Computed values

Compound; Symmetry; Case; Method; Remark; Result
ilmenite-type ZnSnO3; R-3, rhombohedral; Zn interstitial (Zn_i), growth conditions giving the lowest defect formation energy; r2SCAN with HSE06 band edges; further charges may be stable; charge-state +1 formation energy (EF at the VB maximum) -1.03 eV
ferroelectric LiTaO3; R3c; C on O's site, in the growth that favours it most; r2SCAN with HSE06 band edges; further charges may be stable; charge-state +1 formation energy (EF at the VB maximum) 1.54 eV
BaAgAs; P6_3/mmc, hexagonal; Ba interstitial (Ba_i), growth conditions giving the lowest defect formation energy; r2SCAN+rVV10 with HSE06 band edges; -; charge-state -2 formation energy (EF at the VB maximum) 6.86 eV
Sr4As2O; I4/mmm, tetragonal; O-on-As antisite (O_As), growth conditions giving the lowest defect formation energy; r2SCAN+rVV10 with HSE06 band edges; -; charge-state +1 formation energy (EF at the VB maximum) 0.62 eV
Ba2OSe; Pmn2_1, orthorhombic; O vacancy (V_O), growth conditions giving the lowest defect formation energy; r2SCAN+rVV10 with HSE06 band edges; further charges may be stable; "charge-state +2 formation energy (EF at the VB maximum) -3.53 eV; charge-state +1 formation energy (EF at the VB maximum) -2.22 eV; charge-state 0 formation energy (EF at the VB maximum) 0.26 eV"
BaIn2O4; P2_1/m, monoclinic; Mg-on-In substitution (Mg_In), site 2e, (x, y, z) = (0.84, 0.25, 0.89), μ limit with the lowest defect E_form; r2SCAN with HSE06 band edges; -; charge-state 0 formation energy (EF at the VB maximum) 1.53 eV
Sr4Bi2O9; P2_1/c, monoclinic; W-on-Bi substitution (W_Bi), 4e (0.33, 0.51, 0.84), μi from equilibrium with the host's decomposition phases; r2SCAN with HSE06 band edges; -; charge-state +1 formation energy (EF at the VB maximum) -1.65 eV
sulvanite-type Cu3VTe4; P-43m, cubic; I-on-Te substitution (I_Te), growth conditions giving the lowest defect formation energy; r2SCAN+rVV10 with HSE06 band edges; further charges may be stable; charge-state -1 formation energy (EF at the VB maximum) 2.06 eV